DFT results

Formula & Space group & Theory & Largest atomic moment [μB] & Magnetisation [T] & Lead of parallel spins over the best other order [meV per magnetic atom] \\
\hline
V2OF3 & Amm2 & r2SCAN+U & 1.93 & 0.83 & 3.4 \\